Simulation summary

chromium monoantimonide (CrSb), film with its surfaces parallel to the (10-10) planes, thickness ~10 Å, Ge replacing the outermost Sb atoms
functional: GGA-PBE
average DOS within approximately ±0.2 eV of the Fermi level: 0.635 states/eV per atom
degree of spin polarisation around EF: 7.02 %
largest atomic spin magnetic moment: 2.835 Bohr magnetons